{"compound": "triclinic V6O11", "space_group": "P-1", "method": "r2SCAN+U", "bulk modulus K [GPa]": 198}
{"compound": "triclinic HfSe2S", "space_group": "P-1", "method": "r2SCAN+rVV10", "ρ [g/cm³]": 6.86, "E_coh per atom [eV/atom]": 5.06}
{"compound": "AgMg2GaSe4", "space_group": "I-42m", "method": "strained cells' stresses (r2SCAN+rVV10)", "longitudinal elastic stiffness given to AMSET [GPa]": 78}
{"compound": "Cs2Zr(BO3)2", "space_group": "R-3m", "method": "HSE06 hybrid DFT", "calculated band gap [eV]": 5.22}
{"compound": "orthorhombic Fe5Co6Si", "space_group": "Immm", "system": "(011) face", "method": "r2SCAN meta-GGA", "work function [eV]": 4.35}
{"compound": "orthorhombic Ce3Os", "space_group": "Pnma", "method": "r2SCAN meta-GGA", "maximum magnetic moment on an individual atom [Bohr magnetons]": 0.95, "magnetization [T]": 0.36, "magnitude of the spin polarisation of the Fermi-level density of states [%]": 49, "energy by which FM order is favored over the best competing order [meV per magnetic atom]": 8}
{"compound": "monoclinic BaCaCoN2", "space_group": "C2/m", "system": "(11-1) face", "method": "r2SCAN meta-GGA", "surface energy [J/m^2]": 0.65}
{"compound": "monoclinic NdFeGe2", "space_group": "P21/m", "system": "(010) face", "method": "r2SCAN meta-GGA", "surface energy [J/m^2]": 0.90}
{"compound": "TaRu2", "space_group": "Pnma", "system": "(112) surface", "method": "r2SCAN+rVV10", "surface energy [J/m^2]": 3.39}
{"compound": "tetragonal Ag2CdSiS4", "space_group": "I-42m", "method": "r2SCANh", "net magnetic moment μ [Bohr magnetons per atom]": 0.00}
{"compound": "Mg2HgSe3", "space_group": "Cmc21", "method": "r2SCAN meta-GGA", "ρ [g/cm³]": 4.93, "decomposition energy (negative if stable) [meV atom⁻¹]": 13, "E_coh per atom [eV/atom]": 2.97}
{"compound": "NiIr2", "space_group": "Immm", "system": "(013) surface, no spin", "method": "r2SCAN meta-GGA", "surface energy [J/m^2]": 2.49}
{"compound": "tetragonal Y3Al2", "space_group": "P42/mnm", "method": "r2SCAN meta-GGA", "atomic volume [Å³ per atom]": 26.1}
{"compound": "monoclinic Hf3ZrN", "space_group": "Cm", "system": "(110) face", "method": "r2SCAN meta-GGA", "surface energy [J/m^2]": 2.16}
{"compound": "rhombohedral rubidium hexahydroxostannate (Rb2Sn(OH)6)", "space_group": "R-3", "method": "r2SCAN meta-GGA", "r2SCAN-calculated ε_inf": 2.66}
{"compound": "monoclinic PbCu2O2", "space_group": "C2/c", "method": "r2SCAN meta-GGA", "net magnetic moment μ [Bohr magnetons per atom]": 0.00}
{"compound": "orthorhombic BaCaPb", "space_group": "Pnma", "method": "r2SCAN+rVV10", "net magnetic moment μ [Bohr magnetons per atom]": 0.00}
{"compound": "tetragonal FeNi8", "space_group": "I4/mmm", "method": "r2SCAN meta-GGA", "plasma frequency anisotropy ωp,mid/ωp,max along the principal axes": 1, "fraction of incident solar radiation absorbed by a flat surface [%]": 29, "luminous transmittance in daylight (200 nm film) [%]": 0.00, "plasmonic quality factor −ε1/ε2 at 555 nm": 0.56, "R at 555 nm [%]": 68, "difference in %R between polarizations (λ = 555 nm) [points]": 0}
{"compound": "low cristobalite (silica)", "method": "r2SCAN meta-GGA", "formation energy [eV/atom]": -3.02, "expt.": "formation enthalpy = -909.5 kJ/mol (α-cristobalite, 298 K)"}
{"compound": "orthorhombic BaYCuTe3", "space_group": "Cmcm", "method": "HSE06 with spin-orbit coupling where it matters, averaged at 300 K, over all directions", "⟨mh*⟩ (HSE06) [m0]": 0.38}
{"compound": "monoclinic LaPN2", "space_group": "C2/c", "method": "r2SCAN's bands fitted to HSE06's (with spin-orbit coupling)", "band gap used in the calculation (HSE06 with spin-orbit coupling) [eV]": 1.82}
{"compound": "monoclinic Rb2Cu9CdV6O26", "space_group": "Pm", "method": "r2SCAN+U", "remark": "without scattering by spins", "a-axis lattice thermal conductivity κ_lat at 300 K (r2SCAN+U, phonon BTE) [W m-1 K-1]": 1.29, "b-axis κL at 300 K from the phonon BTE with r2SCAN+U [W m-1 K-1]": 1.18, "r²SCAN+U Boltzmann transport lattice thermal conductivity κ_lat along [001] at 300 K [W m-1 K-1]": 0.67, "r2SCAN+U Boltzmann-transport lattice thermal conductivity κl along the highest-κ direction at 300 K [W m-1 K-1]": 1.29, "average κL at 300 K without isotope scattering (r2SCAN+U, phonon BTE) [W m-1 K-1]": 1.05}
{"compound": "hexagonal tantalum disulfide (TaS2)", "space_group": "P-6m2", "method": "r2SCAN+rVV10", "smallest principal value of ħω_p [eV]": 0.47, "plasma frequency anisotropy ωp,mid/ωp,max along the principal axes": 1, "fraction of incident solar radiation absorbed by a flat surface [%]": 71, "luminous transmittance in daylight (10 nm film) [%]": 61, "plasmonic quality factor −ε1/ε2 at 633 nm": 0.00, "R at 633 nm [%]": 25}
{"compound": "tetragonal MgBeSi2P4", "space_group": "I-4", "method": "strained cells' levels (r2SCAN, without spin-orbit coupling)", "deformation potential constant for holes [eV]": 2.0}